monoclinic Ta$_4$WC$_2$N$_3$ in Cm, monoclinic, neutral Ta vacancy (next to 3 C and 3 N), supercell size: 30 atoms, reference: pure elements; DFT-r2SCAN; formation energy: 4.44 eV
SrSnO3 in Imma, Ba substituting for Sr, 12.5% Ba; DFT-PBEsol; median energy of the optical transitions: 8.241 eV
orthorhombic CaRhZn in Pnma, orthorhombic, (010) slab, 4.4 Å thick film; r2SCAN+SOC (remark: doubtful: it includes the strain energy of another functional's geometry); surface energy: 0.91 J/m2
Ga4Al4P7As in P1, neutral Ga vacancy (site 3 of 4), 32-atom cell, from the pure elements; SevenNet-0 (machine-learned potential); formation energy: 2.96 eV
monoclinic Hg$_2$PCl$_2$ in C2/m, monoclinic, Ag dopant on a Hg site (next to 1 Cl and 1 P), 1 out of 12; DFT-HSE06 (remark: doubtful: it includes the strain energy of another functional's geometry); substitution energy: 1.09 eV
tetragonal Ni$_4$Al in I4/m, tetragonal; DFT-r2SCAN; density of states within about 0.2 eV of the Fermi level: 1.358 states/eV per atom
tetragonal Ca$_4$GeS$_5$ in I4, tetragonal; TASK (remark: doubtful); mean electron effective mass: 0.47 m_e
orthorhombic Al$_2$B$_3$As$_3$Sb$_2$ in Imm2, orthorhombic, (010) slab, 5.6 Å thick film; rev-vdW-DF2 (remark: doubtful: the cells may differ in a second way, such as a distortion that only some of them made, so their differences needn't come from the stated change); density of states within about 0.2 eV of the Fermi level: 0.320 states/eV per atom
tetragonal Co$_2$PtNi in I4/mmm, tetragonal; WC (remark: doubtful: it includes the strain energy of another functional's geometry); formation energy: -0.04 eV/atom
monoclinic Cu$_4$Te$_2$S in P2$_1$/m, monoclinic; DFT-PBEsol; density of states within about 0.4 eV of the Fermi level: 0.449 states/eV per atom
Ir$_4$Rh$_4$Ni, (110) surface slab, ≈11-Å-thick layer, indices in the ordered crystal's lattice basis; DFT-PBEsol; density of states within about 0.2 eV of the Fermi level: 1.292 states/eV per atom
cubic La$_3$Sb in Pm$\bar{3}$m, cubic; DFT-PBEsol; density of states within about 0.2 eV of the Fermi level: 1.166 states/eV per atom; mean Fermi velocity: 4.148 10⁵ m/s